Simulation summary

Within one-shot HSE06 on r2SCAN+rVV10 orbitals and geometries, a free-standing (111) film of 8 cation layers cut from non-polar orthorhombic (Pbcn) HfO2 (indexed on a 4.9 × 5.7 × 5.2 Å cell, bare) (remark: not checked against measurements; the k-mesh can miss a band edge) is found to have a χ (bulk CBM, two-surface average) of 2.03 eV.
Within r2SCAN on HSE06 geometries, O on N's site next to a vacancy of Si in Si2N2O in Cmc21 (charge 0, spin 1/2, about C1 symmetry, nucleus: N with 1 N at 1.39 Å and 2 Si at 1.85 to 1.93 Å, with the most spin) is found to have a ¹⁴N NQCC of 3.91 MHz and a spin-up minus spin-down electron count in the atom's Voronoi cell of 0.535 electrons.
the gas-phase reaction SeH(CF3) → SeH + CF3 was studied in ωB97M(2)//PBE0-D3(BJ), where its DH_298 (bond dissociation enthalpy) equals 272.4 kJ mol⁻¹.
Within RPBE//rev-vdW-DF2, the decomposition of surface-bound HCOOH to surface-bound HCOO and hydrogen adatom on Rh(111) is found to have an E_a from the adsorbed reactant of 0.46 eV and an E_TS relative to the gas-phase reactant of 0.38 eV.
the sublimation 1/2 Zn2(C10H24N3O)2(Et)2(s) → ZnC12H29N3O(g) (C10H24N3O has SMILES CN(C)CC([O-])(CN(C)C)CN(C)C) (molecular crystal, space group P-1, 1 formula unit per primitive cell) was studied in rev-vdW-DF2 (remark: this method missed its lab check on differences between like compounds; probably too high, as the crystal has no thermal expansion or disorder), where its entropy of sublimation at 298 K and 1 bar equals 249 J/(mol K).
the gas-phase reaction NH3 + Si(OH)(OSiH3)3 → H2O + Si(NH2)(OSiH3)3 (second reactant: a molecular model of a lone silanol; surface modeled: silica) was studied in ωB97X-D3(BJ), where its H-O distance (new bond, first product) equals 0.96 angstrom, its Mayer bond index for the H-O bond formed in the first product equals 1.00, its newly formed Si–N bond distance in product 2 equals 1.70 angstrom, its Mayer bond order (MBO) of the newly formed Si–N bond in the second product equals 1.31 and its Hirshfeld net atomic charge on the silicon atom at the site of reaction in the second product equals 0.58 e.
The Ti vacancy at the coherent twin boundary through the cations on (111) in TiN in Fm-3m was studied in RPBE on r2SCAN geometries (remark: not checked against measurements; the reference site may not be converged), where its segregation energy at the site closest to the fault plane (negative = bound) equals 0.546 eV and its E_seg at the most stable site near the fault, negative for binding equals 0.203 eV.
the gas-phase ligand exchange Mo(CH2CHCH2)Cp(CO)2 + Si2H6 → MoHCp(CO)2 + CH2CHCH2SiH2SiH3 was studied in PW6B95-D3(BJ)//ωB97X-D3(BJ) (remark: not checked against measurements), where its ΔH‡ (298 K, singlet path, vs. separated reactants) equals 152.3 kJ mol⁻¹.